DFT results

Ti solute at the (11-22)[1-100] symmetrical tilt grain boundary in hcp Ru (on the Ru site under the strongest compression, 1 solute/0.95 nm²) was studied in r²SCAN (remark: this method missed its lab check), where its E_seg relative to a substitutional site in bulk Ru (negative if bound) equals -0.06 eV.